Simulation summary

ordered MoS0.5Se1.5, 2D sheet
functional: GFN1-xTB (tight binding)
effective mass of electrons: 0.58 m0

ordered Sc0.25Al0.75N (P3m1)
functional: LDA
effective mass of electrons: 0.92 m0

PbNb2O6 (R3), +0.5% biaxial strain in the (0001) plane
functional: PBE
remark: doubtful
effective mass of electrons: 4.07 m0

PbZrO3 (lead zirconium oxide) (P4mm), same cell size and shape as PbTiO3
functional: r2SCAN
effective mass of electrons: 0.32 m0

spinel Ni2GeO4, ε_biax = +1.5% in the (001) plane, all other strains zero
functional: mBJ
effective mass of electrons: 0.41 m0

Ta2O5 (tantalum oxide) (Cm), uniaxially strained by +4.5% along [001]
functional: PBEsol
effective mass of electrons: 2.33 m0

SiO2 (P6222)
functional: GLLB-SC
effective mass of electrons: 0.57 m0
experimental value: SiO2 (amorphous): electron mass 0.5 m_e (film, tunnelling effective mass, thermally grown thin oxide, Fowler-Nordheim tunnelling)

ordered SnS0.25Se0.75 (Pm)
functional: rev-vdW-DF2
effective mass of electrons: 0.17 m0

NaBr2F (P4/mmm)
functional: WC
effective mass of electrons: 0.33 m0

InBN2 (P3m1)
functional: PBEsol
effective mass of electrons: 0.18 m0

ordered Ge2.5Si0.5N4 (I-4)
functional: optB88-vdW
effective mass of electrons: 0.26 m0

MnPS3 (C2/m), +1.5% uniaxial strain along [010]
functional: r2SCAN
remark: doubtful
effective mass of electrons: 1.04 m0